First-principles data

At the HSE06 level, orthorhombic HgGeS (Pmn2<sub>1</sub>) shows a computed band gap of 0.33 eV.
At the DD-r2SCANH with spin-orbit coupling level, orthorhombic Na<sub>3</sub>BiSe<sub>3</sub> (Pnma) shows a computed band gap of 2.64 eV.
At the HSE06 level, tetragonal hafnium titanate (HfTiO<sub>4</sub>) (I-4m2) shows a computed band gap of 3.77 eV. In the lab, HfTiO4 (orthorhombic, Pbcn) shows an optical gap of 3.42 eV (film, annealed, indirect allowed transition, XPS Hf:Ti 0.38:0.62, optical absorption).
According to HSE06, RbTlCdSe3 (C2/c) has a computed band gap of 1.60 eV.